At the HSE06+D3 level, GaInSe3 (Cmc21) shows a volumetric mass density of 5.403 g cm⁻³, a nearest-neighbor distance averaged over all atoms of 2.458 Å, a lattice parameter along the a axis of 3.929 Å, a unit-cell edge length b of 20.46 Å, a lattice parameter c of 6.444 Å and an avg. distance from In to its 6 NNs of 2.749 Å.
According to MACE-MPA-0 (machine-learned potential), Mn23C6 (Fm-3m) has a ΔE_f of -0.18 eV/atom.
According to AM05, titanium trialuminide (I4/mmm, #139) has a mean density of states in a window of roughly ±0.4 eV centred on E_F of 0.386 states/eV per atom.
According to optB88-vdW, the (010) Au₂NbTa surface (Cmm2, #35) (d_slab = 6.3 Å) has a work function Φ of 4.32 eV.